Q: What does PBEsol ΔSCF on r2SCAN+rVV10 geometries give for a surface Zr atom (bonded to 6 O, and to Cl of the adsorbate; 1.0 Å below the adsorbate-free surface's top heavy atom; one of 2 alike) beside intact adsorbed MoO2Cl2 on bare m-ZrO$_{2}$($\bar{1}$11) surface (adsorption density 0.75 nm⁻²) (remark: its lab check passed, but had no case like this; at best metastable, as a reacted form is lower; less sure for a transition metal in a compound)?
A: The Zr 3d5/2 binding energy shift relative to the substrate peak is 0.03 eV.